DFT results

Ti3MoCo2 (Fmm2) / DFT (PBEsol) (remark: without LO-TO splitting) / highest Γ-point phonon frequency 307 cm^-1
PbCaTe2 (P4/mmm, no. 123) / DFT (r2SCAN) (remark: without LO-TO splitting) / highest Γ-point phonon frequency 152 cm^-1
NiAs-type SnPt, +0.8% biaxial strain parallel to (11-20) / DFT (PBEsol) (remark: without LO-TO splitting) / highest Γ-point phonon frequency 183 cm^-1
IrKS2 (R3m, no. 160), +1.5% uniaxial deformation along [0001] / PET-OMAD-S+D3(BJ) (machine-learned potential) (remark: without LO-TO splitting) / highest Γ-point phonon frequency 354 cm^-1